Q: What does r2SCAN+SOC give for tetragonal Cs2ZnF5 (P4/mmm) (+2% biaxial strain parallel to (001))?
A: The average volume per atom is 22 Å3/atom.

Q: What does PET-OMat-S (machine-learned potential) give for orthorhombic TaNb2MoP4 (Pmm2)?
A: The average volume per atom is 16 Å3/atom.

Task: estimate the MACE-MPA-0+D3(BJ) (machine-learned potential) result for tetragonal ScZrTaO6 (P42nm).
Answer: formation enthalpy -3.4 eV per atom

Q: What does BEEF-vdW give for hexagonal YBC (P-6m2)?
A: The average volume per atom is 11 Å3/atom.

Task: estimate the r2SCAN+rVV10 result for RbTlSiSe3 (P1).
Answer: direction-averaged hole mass m_h (harmonic mean) 1.281 m_0

Q: What does r2SCAN-L give for NiPtBi2 (P-3m1)?
A: The DOS within ~0.2 eV of E_F is 0.575 states/eV per atom and the mean Fermi speed is 7.163 10⁵ m/s.

Task: estimate the LDA result for rhombohedral SiCl3 (R-3).
Answer: average volume per atom 24 Å3/atom

Q: What does r2SCAN give for monoclinic Na2WO2F4 (C2/m)?
A: The theoretical density is 4.158 g/cm3, the mean nearest-neighbor separation is 1.951 angstrom, the cell parameter a is 11.39 angstrom, the length of lattice vector b is 5.274 angstrom, the c is 4.837 angstrom and the lattice parameter β (conventional cell) is 111.7 deg.

Task: estimate the PBEsol result for rhombohedral La2AlInO6 (R-3) (remark: doubtful: the cell and its end members may not have kept one structure).
Answer: ΔE_mix vs. R-3c LaAlO3 and R-3c LaInO3 23.91 meV atom⁻¹

Q: What does rVV10 give for trigonal vanadium(IV) telluride (P-3m1)?
A: The lowest zone-center optical phonon frequency (negative if imaginary) is 97.95 cm⁻¹.

Q: What does r2SCAN give for Hf2SiC (P63/mmc)?
A: The DOS within ~0.2 eV of E_F is 0.320 states/eV per atom.

Q: What does r2SCAN+D3(BJ) give for monoclinic Li5CuO4 (C2/m)?
A: The ε(0) is 8.

Task: estimate the PBEsol result for tetragonal BaTeSe2 (P4mm) (+1% biaxial strain parallel to (001)) (remark: doubtful: the k-points may have missed a band edge, or a crossing of bands).
Answer: DOS within ~0.2 eV of E_F 0.046 states/eV per atom

Task: estimate the PBEsol result for triclinic LiGe2H3O5 (P1).
Answer: average volume per atom 13 Å3/atom

Task: estimate the r2SCAN result for tetragonal MnSnAl (P42/mmc) (remark: doubtful).
Answer: Voigt–Reuss–Hill shear modulus 48.44 GPa, Hill-averaged Young's modulus 119.7 GPa, elastic stiffness c11 171.1 GPa, elastic stiffness c12 11.56 GPa, elastic stiffness c13 41.01 GPa and elastic stiffness c33 149.7 GPa

Task: estimate the B3PW91 result for Al5As2Sb3 (Imm2).
Answer: calculated lowest direct bandgap 1.860 eV